DFT results

C16H28Cl6MnN4 (P-1) was studied in r²SCAN+rVV10, where its V/N equals 10.1 Å3/atom.

La3FeGa5 (P-62m) was studied in r²SCAN, where its V/N equals 22.5 Å3/atom.

Within r²SCAN, Na2Ca3NpS6 (C2/m) is found to have a V/N of 22.8 Å3/atom.

Within r²SCAN, Zr10Si3Sb3 (P-62m) is found to have a V/N of 20.9 Å3/atom.

Rb3HoAc2Te6 (C2/m) was studied in r²SCAN+rVV10, where its V/N equals 40.7 Å3/atom.

Within r²SCAN, Sr2PdPt3Sn4 (P-4m2) is found to have a V/N of 23.2 Å3/atom.

Cs2KSn2Cl7 (I4/mmm) was studied in r²SCAN+rVV10, where its V/N equals 34.9 Å3/atom.

LiSr4Rh3H12 (Im-3m) was studied in r²SCAN, where its V/N equals 10.9 Å3/atom.